Simulation summary

single Mo atom adsorbed on the Pt(111) surface at 1/4 ML N coverage / r²SCAN+rVV10 (remark: this method missed its lab check on metal adatoms; the adatom is metastable, as it's lower once it enters or rearranges the surface; the program warned about an electronic state; the added element's arrangement is assumed) / adsorption energy referenced to the isolated gas-phase atom (negative if bound): -4.950 eV
individual Au atom on the (100) surface of Ir / RPBE (remark: the same calculation in r2SCAN+rVV10 missed its lab check on metal adatoms) / adsorption energy referenced to the isolated gas-phase atom (negative if bound): -2.983 eV